Calculations on Zn2SnO4 (P4122) doped with Mo on 3.12% of the Zn sites (7.7×10²⁰ cm⁻³) (periodically repeated neutral dopants, site with 6 O neighbors, r2SCAN lattice constants of the pristine host, no SOC) with TASK on r2SCAN geometries (remark: not checked against measurements) yield a mean energy of the majority-spin Mo d level in the conduction band relative to the VBM of 5.79 eV, a bottom of the majority-spin molybdenum d band within the conduction band above the valence-band edge of 5.59 eV, an upper band edge of the majority-channel Mo d states in the conduction band relative to the VBM of 6.04 eV, an electron filling of the spin-majority Mo d-derived level in the conduction band of 0.0 % and a Mo character of the majority spin Mo d-derived conduction-band level of 38 %.